Simulation summary

A Zn atom (bonded to 5 O; 2.67 Å from the defect) at interstitial H (charge -1; as H on metal; nearest metals Zn at 1.7 Å, Zn at 1.7 Å, Zn at 2.5 Å, Zn at 2.7 Å and Zn at 2.8 Å) in amorphous In-Zn oxide (In:Zn = 1:3) was studied in DFT-r2SCAN (remark: not checked against measurements; a learned potential made the glass; usually not the lowest form at this charge; without the cell's charged background, about 0.2 eV higher per unit of positive charge; with the core hole its sign may differ), where its initial-state Zn 1s binding-energy shift (relative to its element's mean in the defect-free film) equals -0.16 eV and its initial-state Zn 1s binding-energy shift (relative to the same atom without the defect) equals 0.02 eV.
Within DFT-r2SCAN, the bound H–vacancy pair, with the vacancy on the O site, in Ir1 O2 in P42/mnm, tetragonal (H coordinated by 3 Ir and 1 O) is found to have a shortest H-Ir distance of 1.91 Å, a shortest H-O distance of 2.46 Å and a distance of H from the nearest ideal O site (a vacated one) of 0.00 Å.
Within r2SCAN+rVV10 on rev-vdW-DF2 geometries, an ordered monolayer of the thiol C4H10S (R-SH → RS* + ½ H2, R = butyl) on unmodified TiN (100) surface (surface density 4.48 molecules per nm², 2 in each cell) (remark: not checked against measurements) is found to have a reaction energy per molecule (from the uncoated surface and the gas, negative if favourable) of -1.57 eV and a work function of the uncoated surface of 2.78 eV.
a vacancy of oxygen at the 180-degree domain wall on (010) in polar orthorhombic (Pca21) Hf0.5Zr0.5O2 (tetragonal pattern preserved, polar layers aligned, layered cation ordering along c, charge state 0, defect at (0.25, 0.75, 0.25) in the nonpolar parent cell, 3-fold coordinated O site, one defect per 53 Å² of wall area) was studied in r2SCAN on r2SCAN+rVV10 geometries (remark: not checked against measurements), where its binding energy to the wall (positive if they attract) equals 0.072 eV and its size of its energy difference between the two domains equals 0.026 eV.
Within B2GP-PLYP-D3(BJ)//ωB97X-D3(BJ), the gas-phase dissociative ionization e⁻ + ZnMe(NHMe) → Zn(NHMe) + CH3⁺ + 2 e⁻ (remark: not checked against measurements) is found to have a thermochemical threshold energy at 0 K of 12.95 eV.
The reaction O-H* + Ru(EtCp)2 → O-Ru(EtCp)* + EtCpH (Ru(EtCp)2 = bis(ethylcyclopentadienyl)ruthenium) at a full inhibitor layer of acetic acid (bound by AcOH + OH* → C2H3O2* + H2O; 4.1 per nm²), less one molecule per cell, on amorphous TiO2 with 4.1 OH per 100 Å² of surface (slab cell with a surface area of 1.46 nm²) was studied in r2SCAN+rVV10 (remark: not checked against measurements; an unconfirmed saddle; one patch of a glass that a learned potential made), where its transition-state energy (relative to the separated reactants) equals 1.03 eV, its activation barrier (from the adsorbed state) equals 2.14 eV and its shift of the transition-state energy by the inhibitor (inhibited less uninhibited surface, each at its best site) equals 0.63 eV.
the gas-phase reaction SiH2Br2 → SiH2Br + Br was studied in r2SCAN+rVV10//PBE0-D3(BJ) (remark: not checked against measurements), where its reaction enthalpy at 298 K equals 376.3 kJ/mol.
Within HISS, the N_O defect in a-In-Ga-Zn-O with a cation ratio of In:Ga:Zn = 1:1:2 (site: O, original neighbors: Zn 1.93 Å, Zn 2.01 Å, In 2.08 Å, Zn 2.11 Å) (remark: a learned potential made the glass; not checked against measurements, and a related check on crystals missed; one site in one model) is found to have a transition level below conduction band (+1/-1) of 1.14 eV and a transition level above valence band (+1/-1) of 2.29 eV.
Within DFT-r2SCAN, an O atom (bonded to 2 In, 1 Ga and 1 Zn; 3.36 Å from the defect) at an O vacancy (charge 0; the missing O was bonded to 2 In and 2 Zn; nearest metals In at 1.4 Å, Zn at 2.0 Å, Zn at 2.0 Å, Zn at 3.3 Å and Ga at 3.3 Å) in a-InGaZnO4 cooled at a rate of 270 × 10¹² K/s (remark: not checked against measurements; a learned potential made the glass; the structure isn't a minimum in HSE06; includes a lasting rearrangement of the glass; with the core hole its sign may differ) is found to have an initial-state O 1s binding-energy shift (relative to its element's mean in the defect-free film) of 0.67 eV and an initial-state O 1s binding-energy shift (relative to the same atom without the defect) of 0.04 eV.
Within DFT-r2SCAN, an unsupported nanowire of diameter 1.46 nm with its axis along [100], made of Al1 Rh1 in Pm-3m, cubic (modeled as a periodic Al19Rh19 cell of 38 atoms) is found to have a mean change in bond length on relaxing from the ideal cut of -0.7 % and a largest distance between nuclei across the wire of 13.8 Å.
Within ωB97X-D3(BJ), gaseous MoH2F4⁻ (doublet, anion of: tetrafluorodihydridomolybdenum) is found to have a largest F-Mo-H angle of 138 degrees and a H-Mo-H angle of 58 degrees.
Within DFT-r2SCAN, fcc Cu symmetric tilt Σ5 (210)/[001] GB with Sb solute (0.86 nm² per solute atom) (remark: only its sign was checked against measurements) is found to have a Rice-Wang change in the work of separation per solute atom (negative if embrittling) (solute left where the cleavage finds it) of -1.43 eV and a change in the work of separation per area (solute left where the cleavage finds it) of -0.27 J/m².
Within rev-vdW-DF2, free-standing 1T-HfS2 monolayer with Ru at the Hf site (remark: a lower bound, as the guest's own compounds aren't counted; not checked against measurements) is found to have a formation energy when neutral (Hf-rich, with Ru from hcp Ru) of 5.02 eV and a formation energy when neutral (S-rich, with Ru from hcp Ru) of 0.30 eV.
An O atom (bonded to 3 In; 3.08 Å from the defect) at an O vacancy holding two H (charge +2; as one H on metal and a hydroxyl; the missing O was bonded to 2 In and 1 Ga; nearest metals In at 2.1 Å, In at 2.4 Å, Ga at 2.4 Å, Ga at 3.2 Å and Zn at 3.5 Å) in amorphous 3:1:2 indium-gallium-zinc oxide was studied in HSE06 on r2SCAN geometries (remark: such values missed their lab check; a learned potential made the glass), where its quadrupole coupling C_Q of ¹⁷O equals 6.37 MHz.
The P interstitial (P_i) in zinc blende AlAs in F-43m, cubic was studied in DFT-r2SCAN (remark: the guest may have taken a host atom's site), where its distance from the P atom to its nearest neighbour, As (charge +1) equals 2.31 Å.
the gas-phase reaction SbH2(NiPr2) → SbH3 + iPrN=CMe2 was studied in transition-state theory on r2SCAN-D4//PBE0-D3(BJ) (remark: not checked against measurements), where its log10 of the high-pressure rate constant in s⁻¹ (200 °C) equals -13.2, its log10 of the high-pressure rate constant in s⁻¹ (300 °C) equals -8.6 and its log10 of the high-pressure rate constant in s⁻¹ (400 °C) equals -5.3.
The B interstitial (B_i) in diamond cubic Si in Fd-3m, cubic was studied in DFT-HSE06 (remark: a lower state may be missing; the guest may have taken a host atom's site; a further charge may be stable; this method missed its lab check), where its highest stable charge equals 1 e.
HfCl4 adsorbate on the clean (111) surface of palladium (undissociated, 0.95 molecules/nm²) was studied in RPA@PBEsol//r2SCAN+rVV10 (remark: not checked against measurements), where its adsorption energy (negative if bound) equals -1.77 eV.
Within PBE0-D3(BJ), gaseous [Ag(NMe2)]2 is found to have a dipole moment of 0.01 D, a HOMO energy of -5.37 eV, a calculated HOMO-LUMO gap of 3.66 eV, a zero-point energy of 427.0 kJ/mol, a standard entropy at 298 K of 457 J/(mol K) and a harmonic wavenumber of the strongest infrared band of 2940 cm-1.
Within PBEsol on HSE06 geometries, a pair made of the H interstitial and an O interstitial (H_i–O_i) in corundum (Al2O3) (charge 0, spin 1/2, about C1 symmetry, nucleus: Al with 6 O at 1.84 to 2.06 Å, 1.89 Å from the atom with the most spin) (remark: this charge is never the stable one) is found to have a net spin on the atom (in its Voronoi cell) of -0.004 electrons.
body-centered cubic Li was studied in TASK (remark: not checked against measurements), where its Fermi surface area summed over both spins equals 31.7 Å⁻², its mean Fermi velocity equals 11.3 ×10⁵ m/s and its density of states at the Fermi level equals 0.365 states/(eV atom).
An O atom (bonded to 2 Ga and 1 Zn at 1.81 to 2.01 Å) in amorphous Ga-Zn oxide (Ga:Zn = 5:1) (defect-free, quenched sample 2) was studied in r2SCAN with semicore states (remark: such values missed their lab check; a learned potential made the glass), where its quadrupole coupling C_Q of ¹⁷O equals 4.43 MHz.
Cl in place of one Ni atom 0.2 Å below the Al/Ni-terminated NiAl(110) surface (Cl relaxes off the site) was studied in rev-vdW-DF2, where its height of Cl above the clean surface's top atoms equals 1.58 Å, its displacement of Cl from the lattice site equals 2.36 Å, its distance from Cl to the nearest Al equals 2.29 Å, its distance from Cl to the nearest Ni equals 2.38 Å, its Bader charge of Cl equals -0.74 e and its largest displacement of a host atom equals 0.12 Å.
A substrate-free layer, 0.68 nm thick, parallel to the (110) plane of Ir in Fm-3m, cubic (5 layers of atoms, upper face decorated with ordered fluorine adatoms at an areal density of 9.5 nm⁻²) was studied in PBEsol on rescaled r2SCAN geometries (remark: not checked against measurements), where its adsorption energy per F atom (against ½ F2, negative if bound, without zero-point energy) equals -2.88 eV.
Within r2SCAN-D4//ωB97X-D3(BJ), gaseous IrS2 (name: iridium disulfide) (remark: not checked against measurements; a ground state's spin is unsure) is found to have an adiabatic ionization energy (the cation is rearranged) of 9.21 eV.
CH3CH2I* dissociation to C2H5* + I* at the (111) surface of nickel was studied in harmonic transition-state theory on r2SCAN+rVV10//rev-vdW-DF2 (remark: the same calculation in rev-vdW-DF2 missed its lab check on barriers; only an estimate, as no saddle converged), where its log10 of the forward rate constant in s⁻¹ (200 °C) equals 9.0, its log10 of the forward rate constant in s⁻¹ (300 °C) equals 9.6, its log10 of the forward rate constant in s⁻¹ (400 °C) equals 10.1, its log10 of the backward rate constant in s⁻¹ (300 °C, per site at unit coverages) equals -3.2 and its log10 of the reaction probability per collision from the gas (300 °C) equals 0.0.
The etch step *Mo + *OH + HCl(g) → *Mo-Cl + H2O(g) (HCl turning OH into H2O; once the site has reacted with 1 HCl) on Mo(110), with half a layer of O in threefold hollows (2×1) (A = 1.12 nm² per surface cell) was studied in RPBE//r2SCAN+rVV10 (remark: not checked against measurements; a better way to the gas may need less), where its overall barrier (largest rise from any state to a later one, desorption included) equals 0.48 eV.
Within scalar-relativistic LDA, an isolated pair of neutral Rb and I atoms (lowest electronic state found, relative to the separate atoms) (remark: not checked against measurements) is found to have an interaction energy (0.3 Å apart) of 11375.3 eV, an interaction energy (0.35 Å apart) of 7786.1 eV, an interaction energy (0.4 Å apart) of 5368.5 eV, an interaction energy (0.45 Å apart) of 3814.2 eV, an interaction energy (0.5 Å apart) of 2811.5 eV and an interaction energy (0.6 Å apart) of 1636.5 eV.
the addition RuO4(g) + HCHO(g) → RuO2(HCOO)(OH)(g) was studied in transition-state theory with Eckart tunneling on ωB97M-V//ωB97X-D3(BJ) (remark: not checked against measurements; spin-contaminated; part of the path wasn't followed, so the barrier may be higher; may be far slower at low pressure), where its log10 of the rate constant in cm³ molecule⁻¹ s⁻¹ (100 °C, high-pressure limit) equals -19.8, its log10 of the rate constant in cm³ molecule⁻¹ s⁻¹ (200 °C, high-pressure limit) equals -18.3, its log10 of the rate constant in cm³ molecule⁻¹ s⁻¹ (300 °C, high-pressure limit) equals -17.2 and its log10 of the rate constant in cm³ molecule⁻¹ s⁻¹ (400 °C, high-pressure limit) equals -16.5.
Hf at the Ga position (HfGa) in zinc blende GaP (1×10²⁰ cm⁻³ of defects in the +1 charge state, neglecting phonon-carrier scattering) was studied in r2SCAN + T-matrix and Boltzmann transport (remark: this method missed its lab check on dopants that give free carriers; the defect's scattering is probably a little low), where its reduction of the lattice thermal conductivity at 300 K equals 70 % and its added thermal resistivity at 300 K equals 22 m K/kW.
the gas-phase reaction [Ga(NH2)]2 → 2 Ga(NH2) was studied in ωB97M-V//PBE0-D3(BJ) (remark: not checked against measurements), where its dissociation enthalpy at 298 K equals 78.2 kJ/mol, its Gibbs energy of reaction at 298 K and 1 bar equals 29 kJ/mol, its Gibbs energy of reaction at 500 K and 1 bar equals -4 kJ/mol and its Gibbs energy of reaction at 700 K and 1 bar equals -36 kJ/mol.
Within RPBE, thorium at the coincidence-lattice interface of iridium (111) with the tantalum-terminated (0001) face of WC-type TaN (one solute atom per 1.02 nm², with TaN strained 2.7% and 2.7% to fit a 16:13 surface-cell match at 13.9° rotation) (remark: not checked against measurements; an idealized interface, with no sites tried inside the TaN) is found to have a segregation energy from a substitutional site in bulk Ir (negative if bound) (most stable site) of -0.63 eV.